First-principles data

r²SCAN+rVV10 predicts that a top La atom (originally bonded to 8 Cl) carrying 3 C2H5 (the surface has 3 Cl fewer) on LaCl3(10-10) (1.96 nm² cell) has an atoms-in-molecules (AIM) Bader charge of La of 2.01 e, a net Bader charge of all ligands of -1.66 e, an outward displacement of the La atom of 0.11 Å, a minimum bond length of the La atom to the surface of 2.88 Å and a residual coordination number of the La atom to the surface of 5.
HSE06 hybrid DFT gives Mg on Si's site next to Si on N's site in β-Si3N4 [P63/m] (on the N site with 3 Si neighbours at a mean 1.74 Å, net spin 1 μB at charge -2 and 0 μB at charge -3) (remark: the pair isn't bound at some charges) a ΔQ (-2/-3) of 2.49 amu^½ Å and a largest shift in atomic position between the relaxed -2 and -3 charge states of 0.25 Å.
LAK on r²SCAN geometries gives an O atom (bonded to 1 In and 2 Ga; 3.00 Å from the defect) at an O vacancy holding one H (charge +1; as H on metal; the missing O was bonded to 1 In, 1 Ga and 1 Zn; nearest metals In at 1.7 Å, Zn at 2.1 Å, Ga at 2.4 Å, In at 3.2 Å and In at 3.4 Å) in amorphous indium gallium zinc oxide with an atomic ratio of In:Ga:Zn = 2:3:1 (remark: such values missed their lab check; a learned potential made the glass; includes a lasting rearrangement of the glass) a nuclear quadrupole coupling constant C_Q of ¹⁷O of 5.05 MHz.
HSE06 hybrid DFT predicts that hydrogen interstitial defect in a-In-La-O, In/La = 5/1 (remark: a learned potential made the glass; probably too shallow; leaves out levels buried in the valence band) has a site-to-site spread (SD) of the occupied H Kohn-Sham eigenvalue, charge state -1 of 0.29 eV.
r2SCAN meta-GGA predicts that an O atom (neighbours Ga at 1.82 Å (which has 4 O), In at 2.13 Å (3 O), In at 2.20 Å (6 O); 2.95 Å from the defect) at an O vacancy with one H 2.7 Å away (charge -1; as H on metal; the missing O was bonded to 2 In and 1 Zn; the metals nearest to the vacant site are Zn at 1.7 Å, In at 1.7 Å, In at 2.3 Å, Zn at 3.2 Å and In at 3.3 Å) in amorphous InGaZnO4 with a low mass density of 5.53 g cm⁻³ (remark: not checked against measurements; a learned potential made the glass; metals trap two of the electrons, and in HSE06 such forms are almost never as stable as charge +1; without the cell's charged background, about 0.2 eV higher per unit of positive charge; with the core hole its sign may differ) has an O 1s XPS binding energy shift (initial-state approximation) referenced to the mean of all O sites in the defect-free film of -0.26 eV and an initial-state oxygen 1s core-electron binding energy minus that of the same atom without the defect of -0.68 eV.
r²SCAN+rVV10 gives Cd adatom on a free-standing 1T-TiS2 monolayer containing a single top-layer S vacancy (remark: not checked against measurements) a permeation barrier through the sheet from the upper side, relative to the adsorption site where the atom lands of 2.43 eV and an energy barrier for penetration through the sheet from below, measured from the landing site of 1.83 eV.
r²SCAN with half a core hole gives an O atom (neighbours Ga at 1.87 Å (which has 4 O), Zn at 1.96 Å (4 O), Zn at 1.99 Å (4 O), Ga at 2.21 Å (5 O)) in amorphous Ga-Zn oxide (Ga:Zn = 1:5) (defect-free, quenched sample 6, 1 eV broadening, energy scale calibrated to ZnO's measured peak) (remark: not checked against measurements; a learned potential made the glass) a X-ray absorption cross-section σ at O K-edge peak 1 of 3 of 1.18 Mb, a maximum cross-section σ_max of O K-edge absorption peak 2 of 3 of 0.89 Mb and an absolute height of the 3rd of 3 oxygen K-edge absorption peaks of 0.42 Mb.
r²SCAN with semicore states gives a Ga atom (bonded to 4 O at 1.83 to 1.93 Å) in amorphous indium gallium zinc oxide with an atomic ratio of In:Ga:Zn = 1:3:6 (defect-free, melt-quenched sample 5) (remark: such values missed their lab check; a learned potential made the glass; the sign means little, as η is near 1) a ⁷¹Ga quadrupole coupling constant (C_Q) of 11.0 MHz.
LAK on r²SCAN geometries predicts that a Ga atom (bonded to 5 O; to 4 O without the defect; 3.66 Å from the defect) at an O vacancy (charge +2; the missing O was bonded to 1 In and 2 Ga; nearest metals In at 2.4 Å, Ga at 2.9 Å, In at 3.3 Å, Ga at 3.4 Å and Ga at 3.5 Å) in In-Ga-O in the amorphous phase (In:Ga at. ratio 1:1) (remark: such values missed their lab check; a learned potential made the glass; includes a lasting rearrangement of the glass) has a ⁷¹Ga quadrupole coupling constant (C_Q) of 13.1 MHz.
RPBE//r²SCAN+rVV10 predicts that GaN(10-10), with one NH2 on each top Ga and one H on each top N, after adsorbing 2.0 HCl per nm² (0.99 nm² cell) has a surface-modification-induced change in vacuum level relative to the electrostatic potential at the slab center of 0.98 eV.
r²SCAN on r²SCAN+rVV10 geometries predicts that an O atom (in HO2; bonded to O, and to Si of the surface) of reacted O2 (turned into HO2 (with H from the slab, on Si)) on α-cristobalite-phase SiO2(101) with 4.9 surface Si-H species per nm² (surface concentration Γ = 0.61 nm⁻²) (remark: other products may be lower; less sure, as electrons probably drifted into a level that the hole pulls down) has an atoms-in-molecules (AIM) charge on O with the core vacancy present and its charge counted of -0.41 e and a core-hole-induced increase in the adsorbate's Bader electron count (overestimates CT) of 0.27.
rev-vdW-DF2 predicts that SiH2I2 adsorbed on Co/Si-terminated CoSi(100) precovered with 0.6 iPr-dad per nm² (1.56 nm² cell, iPr-dad: 1,4-diisopropyl-1,4-diazabutadiene) (remark: this method missed its lab check on clean surfaces; an adsorbed state may be short-lived; it may split as it lands) has an E_ads (negative if bound) of -2.60 eV.
r2SCAN meta-GGA gives vanadium (V, which isn't a vacancy) on Si's site next to interstitial C in 4H-SiC [P63mc] (in its lowest form at each charge) (remark: not checked against measurements) a P_min (q = -1, EF at VBM), lowest principal value of the elastic dipole tensor Pij (P > 0 for expansion) of 11.2 eV, a median eigenvalue of Pij for q = -1 and EF = Ev (positive = lattice expansion) of 11.2 eV and a maximum principal elastic dipole, charge -1, EF − E_VBM = 0 (positive for expansion) of 36.6 eV.
RPBE//rev-vdW-DF2 gives the reaction Al(CH3)2Cl* → Al(CH3)Cl* + CH3* on Al/Co-terminated CoAl(110) precovered with 6.6 CH3 per nm² (0.91 nm² cell) (remark: the barrier may be too high, as the path starts above the reactants' lowest state; the saddle has no imaginary mode on a rigid slab) an Ea,app (from the gas-phase reactant) of 2.24 eV and a difference in gas-referenced transition-state energy between the covered and clean surfaces (covered − clean) of 2.45 eV.
DD-RSH-CAM gives manganese on the aluminum site (Mn_Al) in Al7BN8 [No. 8] (atomically ordered alloy, substitution at the 4b Wyckoff site, 4 neighbouring N atoms, average site–N distance 1.90 Å) (remark: this method missed its lab check on levels) a free-to-bound emission linewidth at 300 K (electron capture in charge state 0) of 0.70 eV.
RPBE ΔSCF on r²SCAN+rVV10 geometries predicts that a surface Ti atom (bonded to 7 Si, and to N of the adsorbate; 0.1 Å above the adsorbate-free surface's top heavy atom; one of 2 alike) beside intact adsorbed Zr(NMe2)4 on pristine (001) facet of C54-type TiSi2 (surface concentration Γ = 0.64 nm⁻²) (remark: its lab check passed, but had no case like this; the thin slab distorts; the surface is metastable, as it has a lower form; its calibration, in a metal, may not carry over; a bond of the surface opens) has a Ti 2p3/2 binding energy (referenced to the Fermi level, calibrated to one measured line) of 454.06 eV.
optB88-vdW//rev-vdW-DF2 gives the reaction Hf(N(CH3)2)3(Cp)* → Hf(cyclo[CCHCHCHCH])(N(CH3)2)3* + H* on Si-terminated HfSi(210) (axes b < c < a) (remark: the same calculation in rev-vdW-DF2 missed its lab check) an energy barrier for the surface reaction from the adsorbed initial state of 0.81 eV and an Ea,app (from the gas-phase reactant) of -0.95 eV.
LAK on r²SCAN geometries gives an In atom (bonded to 6 O at 2.12 to 2.32 Å) in In-Ga-O in the amorphous phase (In:Ga at. ratio 2:1) (defect-free, melt-quenched sample 3) (remark: such values missed their lab check, which had only other elements; a learned potential made the glass) a ¹¹⁵In quadrupolar coupling constant C_Q of -226 MHz.
HSE06 hybrid DFT predicts that ruthenium on the aluminum site (Ru_Al) in wurtzite AlN (charge -1, spin 1, about C3v symmetry, nucleus: N with 3 Al at 1.86 Å and 1 Ru at 2.13 Å, 2.13 Å from the atom with the most spin) (remark: the ground state is unsure) has an isotropic hyperfine parameter A_iso of ¹⁴N of -1.66 MHz, a ¹⁴N dipolar HFCC A_dip (A∥ = A_iso + 2A_dip) of -0.70 MHz, a ¹⁴N NQCC of 1.73 MHz, a ηQ of 0.00, a spin density integrated over the atom's Voronoi cell of 0.009 electrons and a site-projected net spin of s character (PAW sphere) of -0.001 electrons.
ωB97M-V/C-PCM//B3LYP-D4 predicts that the reaction of the HF2⁻ anion with Si(OH)2F–OSi(OH)3 (model compound for SiO2) that cleaves the Si–O linkage in water (2 additional explicit water molecules, 1 M etchant, associative mechanism) (remark: this method missed its lab check; the change with temperature is unreliable) has a log10 of the Eyring rate constant per bond (s⁻¹) at 80 °C and 1 M etchant of 6.8.
DFT (PBEsol) predicts that a CaTiO3-based perovskite alloy with 2 Bi on the Ca sublattice and 2 Sc on the Ti sublattice per 8 formula units (one SQS supercell relaxed to zero stress, P1 symmetry, pseudocubic a ≤ b ≤ c) (remark: not checked against measurements) has an a-axis length of 3.866 Å, a unit-cell edge length b of 3.870 Å, a cell length c of 3.874 Å and a cell volume per formula unit of 57.93 Å3.
r2SCAN meta-GGA predicts that the bound He–vacancy pair, with the vacancy on the Si site, in Pd2Si [No. 189] (energetically preferred Si site, 9 Pd in the coordination shell of He) (remark: rough, from a coarse k-mesh) has a trace of the relaxation volume tensor of 2.8 Å3.
RPBE//rev-vdW-DF2 gives the reaction CH3CH2CH3* → CH3CHCH3* + H* on Al-terminated Ni2Al3(10-11) an Ea,app (from the gas-phase reactant) of 1.38 eV.
r²SCAN ΔSCF predicts that Sc on Ti's site next to Sc on Ti's site in tetragonal SrTiO3 [I4/mcm] (charge 0, atom: Sc with 6 O at 1.98 to 2.55 Å, part of the defect) (remark: such values missed their lab check, which had only other elements) has a Sc 2p BE shift referenced to the scandium-on-titanium defect with charge -1 of 0.08 eV, a Sc 2p initial-state CLS vs. Sc_Ti (q = -1) of 0.14 eV and a final-state component of the Sc 2p CLS (vs. Sc_Ti with q = -1) of -0.06 eV.